We ran hybrid DFT (HSE06) on CuAgTa₂ (P4mm) and found that its D(E) averaged from about 0.2 eV below to about 0.2 eV above EF is 0.695 states/eV per atom and its avg. Fermi velocity vF is 4.716 10⁵ m/s.

We ran B1WC on CsKRbIrH6 (F-43m) and found that its calculated direct band gap is 4.451 eV.

When Zn₂ScSbS₆ (R3) is calculated with DFT (PBEsol), the stiffness matrix element C33 is 119.5 GPa, the stiffness matrix element C44 is 23.48 GPa, the highest Γ-point phonon frequency of the simulation cell is 332.4 cm^-1, the Hill-averaged Poisson ratio is 0.359, the longitudinal sound velocity vl (polycrystalline) is 5.316 km/s and the polycrystalline shear wave velocity is 2.492 km/s.

When Mn₂OSe (I4̄2d) (in the Zn₂OSe lattice) is calculated with DFT (PBEsol), the calculated Eg is 0.0 eV.

We ran rVV10 on AgNiC₄N₄ (Cmcm) and found that its lowest zone-centre optic mode frequency (negative when imaginary) is 20.01 cm^-1.

We ran hybrid DFT (HSE06) on Zn₇CaO₈ (P3m1) (+2.25% (101̄0) biaxial strain) and found that its calculated direct band gap is 2.680 eV.

We ran MACE-MPA-0+D3(BJ) (machine-learned potential) on HfSe2IBr (C2) and found that its formation energy from the elements is -1.2 eV per atom.

We ran DFT (r2SCAN) on CuLi₂AsS₄ (I4̄2m) (remark: without LO-TO splitting) and found that its highest optical phonon frequency at Γ is 402 cm^-1.

We ran SevenNet-0 (machine-learned potential) on Cs₃SO₄F (P4̄3m) and found that its isotropic shear modulus μ (Hill approximation) is 10.48 GPa, its Hill-averaged Young's modulus is 27.40 GPa, its stiffness matrix element C11 is 36.94 GPa, its stiffness matrix element C12 is 16.98 GPa, its stiffness matrix element C44 is 10.84 GPa and its Hill-averaged Poisson ratio is 0.307.

When GeSe₂ (P4₁2₁2) is calculated with DFT (r2SCAN), the lowest zone-centre optic mode frequency (negative when imaginary) is 32.54 cm^-1.

When AlInPd₂ (P4/mmm) is calculated with SevenNet-l3i5 (machine-learned potential), the formation energy from the elements is -0.7 eV per atom.

When Zn2PbGeP4 (I-4) is calculated with SevenNet-l3i5+D3(BJ) (machine-learned potential), the formation energy from the elements is -0.1 eV per atom.

We ran DFT (PBEsol) on SnZrSe₂Te₂ (C2/m) and found that its cell volume per atom is 28 Å^3/atom.

We ran SCAN on LaTaAs (P4/nmm) and found that its cell volume per atom is 23 Å^3/atom.

When Y₃CdC (Pm3̄m) (in the MgY₃C lattice) is calculated with HISS, the D(E) averaged from about 0.2 eV below to about 0.2 eV above EF is 0.923 states/eV per atom.

When MnVF₆ (R3̄) is calculated with DFT (PBEsol) (remark: not the ground state), the lowest zone-centre optic mode frequency (negative when imaginary) is 62.85 cm^-1.